DFT results

1. clean InP(110), N atom (in C2H6N; bonded to 2 C, and to In of the surface) of the adsorbed product of the step Ti(NMe2)4 → Ti(NMe2)3* + NMe2*, surface coverage 0.68 nm⁻²: r2SCAN ΔSCF on r2SCAN+rVV10 geometries (remark: not checked against measurements; the product may have lower forms) N 1s core-electron binding energy shift ΔCEBE relative to N with 2 C and Ti as bonded neighbours in Ti(NMe2)4 vapour -1.00 eV, initial-state part of the N 1s shift (relative to N bonded to 2 C and Ti in gaseous Ti(NMe2)4) 0.46 eV, final-state (screening) part of the N 1s shift (relative to N bonded to 2 C and Ti in gaseous Ti(NMe2)4) -1.46 eV
2. Al(N(CH₃)₂)3* → Al(N(CH₃)₂)2* + N(CH₃)₂* over NiAl(110), Al/Ni-terminated, at 8.5 preadsorbed CO per nm², supercell area of 1.64 nm²: rev-vdW-DF2 (remark: this method missed its lab check on clean surfaces' barriers; the surface itself rearranges; it binds differently on the clean surface) TS energy shift, covered minus clean surface, gas-referenced 2.11 eV
3. one carbon atom introduced into the amorphous Mo₂C structure, in one cell, at the highest saddle of the easiest endless path, with nearby atoms C 1.41, Mo 2.05, Mo 2.07, Mo 2.08, Mo 2.60 Å away: r²SCAN (remark: a learned potential made the glass) imaginary vibrational frequency of C in the fixed host, lowest of three modes 229 1/cm, median of the three carbon vibration frequencies in the frozen-host approximation 671 1/cm, ν_max of the three C modes (host fixed) 856 1/cm
4. m-HfO₂, hafnium-site tungsten adjacent to hafnium-site barium, charge +1, spin 1/2, about C1 symmetry, nucleus: O with 3 Hf at 2.01 to 2.88 Å, 1 O at 2.03 Å and 1 Ba at 2.45 Å, 2.03 Å from the atom with the most spin: PBEsol on HSE06 geometries (remark: a lower, rearranged state exists) isotropic ¹⁷O HFCC -46.9 MHz, axial component of the ¹⁷O hyperfine tensor, (A∥ − A_iso)/2 -63.4 MHz, CQ(¹⁷O) -5.18 MHz, net unpaired spin inside the atomic Voronoi polyhedron 0.389 electrons
5. the aqueous oxidation of the Si-Si bond of SiH(OSiH3)(SiH3)-SiH3 (a cluster model of silicon's native oxide) by ClO⁻, 3 further explicit waters, etchant at 1 mol/L, one-step oxidation: r2SCAN-D4/SMD//B3LYP-D4 (remark: this method missed its lab check) G_rel of the reactant complex (RC) at 25 °C, with the infinitely separated reactants set to zero 33.7 kJ mol⁻¹, Gibbs energy of the transition state relative to the separated reactants (2 Si-O bonds form, Si-Si breaks and O-Cl breaks, 25 °C) 41.9 kJ/mol, product-complex free energy at 25 °C, referenced to the free reactants -456.6 kJ mol⁻¹
6. the reaction Ru(PhEt)(chd)* → Ru(cyclo[C(CH2CH2)CHCHCHCHCH])(chd)* + H* on Ru(10-15) precovered with 5.9 O per nm², 1.69 nm² cell, PhEt: ethylbenzene, chd: 1,3-cyclohexadiene: harmonic transition-state theory on r2SCAN+rVV10//rev-vdW-DF2 (remark: the same calculation in rev-vdW-DF2 missed its lab check on clean surfaces' barriers; the layer rearranges into a higher form than its reference, and a lower one may exist; the search may have missed a lower arrangement of the layer; may be too fast, as any rise to the separated fragments isn't counted) decadic logarithm of the reactive sticking coefficient at 300 °C in the absence of blocking by the layer 0.0
7. SiH₂I₂ + GeH₂ → GeH₃SiHI₂ (insertion, gas phase): ωB97X-D3(BJ) S(products) − S(reactants) at 298 K and 1 bar -148.2 J/(mol K), ΔZPE of reaction 12.1 kJ mol⁻¹
8. vacant O site near the boundary between HfO₂/SiO₂ and a Si₀.₇₅Ge₀.₂₅(001) layer constrained to the in-plane Si lattice constant, 2.5 Å from the upper (001) face of Si₀.₇₅Ge₀.₂₅, interface 1, into amorphous SiO₂, 2 Si bonded: HSE06 (remark: one site in one model; one charge is only metastable; this method missed its lab check) +1/0 CTL relative to the Si₀.₇₅Ge₀.₂₅ VBM -2.29 eV, (+1/0) charge transition level below the CBM of Si₀.₇₅Ge₀.₂₅ 3.21 eV, ε(+1/0) − E_VBM, a-SiO₂ 1.74 eV, (+1/0) charge transition level below the CBM of amorphous SiO₂ 5.73 eV, ε(+1/0) − E_VBM, a-HfO₂ 1.16 eV, (+1/0) charge transition level below the CBM of amorphous HfO₂ 4.39 eV
9. Ta–O bond cleavage in TaO(OH)₂-OTaO(OH)₂ (a cluster model of Ta₂O₅) by HF₂⁻ in aqueous solution, 4 addl. explicit H2O, 1 M etchant, alt. path (not lowest found), ligand association at the metal first: PBE0-D3(BJ)/SMD//B3LYP-D4 (remark: this method missed its lab check; rough, as a constrained structure stands in for a saddle; the metal has fewer neighbors than in many solids, so may react far more easily than its film; the metal may hold too few waters; ωB97M-V's barriers on metals are below measured ones; forms with a further bridge, which can be much lower, were left out) overall free-energy barrier ΔG‡ (25 °C, largest climb from the reactants or any earlier minimum) 61.8 kJ mol⁻¹
10. a-In-Ga-O (cation ratio In:Ga = 3:1), Ga atom (bonded to 4 O; 3.90 Å from the defect) at an O vacancy holding one H (charge +1; as H on metal; the missing O was bonded to 3 In and 1 Ga; nearest metals In at 2.1 Å, Ga at 2.2 Å, In at 2.2 Å, In at 2.5 Å and In at 3.4 Å): r²SCAN (remark: such values missed their lab check; a learned potential made the glass) NQCC C_Q for Ga-71 -15.4 MHz, electric field gradient asymmetry parameter 0.51
11. non-polar orthorhombic (Pbcn) ZrO2 with Se on 6.25% of the anion sites, supercell of Zr₃₂O₆₀Se₄, σij = 0 for all components: r2SCAN+rVV10 (remark: not checked against measurements) pseudocubic lattice parameter, shortest axis 5.160 Å, intermediate pseudocubic lattice parameter 5.194 Å, largest of the three pseudocubic cell lengths 5.665 Å
12. clean Ag(111) surface, band of the rock of CH3 bonded to Si (mixed with the antisymmetric Si-C stretch of CH3 bonded to Si; the 3rd highest in wavenumber of 3 such; 2 modes per cell) at the reacting site after the step SiMe3(NMe2) → SiMe3* + NMe2*, 1.2 nm² surface cell: r2SCAN+rVV10 (remark: not checked against measurements; the product may have lower forms) surface-normal component of the infrared intensity per cell 0.1 km/mol
13. a-In–Ga–Zn–O with cation ratio In:Ga:Zn = 10:1:1, O atom (bonded to 4 In; 3.81 Å from the defect) at interstitial H (charge -1; as H on metal; nearest metals In at 1.8 Å, In at 2.8 Å, Zn at 2.9 Å, Ga at 3.2 Å and In at 3.2 Å): HSE06 on r2SCAN geometries (remark: such values missed their lab check; a learned potential made the glass; usually not the lowest form at this charge; includes a lasting rearrangement of the glass) C_Q (e²qQ/h) of ¹⁷O 1.95 MHz
14. Ir(111), with a quarter layer of O in fcc hollows (2×2), surface Ir atom (bonded to 9 Ir, and to Cl of the adsorbate; 1.2 Å below the adsorbate-free surface's top heavy atom) beside intact adsorbed SiH3Cl, coverage 0.98 per nm²: r2SCAN+rVV10 (remark: at best metastable, as a reacted form is lower) shortest Ir–Ir bond length 2.72 Å, length of the longest iridium–iridium bond 2.73 Å, distance from surface Ir to the bonded Cl atom of the adsorbate 2.55 Å
15. the reaction Hf(N(CH3)2)3Cp(g) + 1/2 Si2H6(g) → HfSi(s) + 4 C2H4(g) + 3 HCN(g) + 7/2 H2(g): RPBE//rev-vdW-DF2 (remark: this method missed its lab check, putting depositions too far uphill) reaction energy (electronic) 6.28 eV, thermodynamic driving force as ΔG of reaction at 200 °C, each gas at 1 bar -0.87 eV, thermodynamic driving force as ΔG of reaction at 300 °C, each gas at 1 bar -2.16 eV, thermodynamic driving force as ΔG of reaction at 400 °C, each gas at 1 bar -3.44 eV
16. interstitial F diffusion along the (131) twin boundary in C54-type TiSi₂, a, b, c in order of increasing length: PBEsol (remark: not checked against measurements) migration barrier along [101̄] 1.08 eV, migration energy in the plane, orthogonal to [101̄] 1.29 eV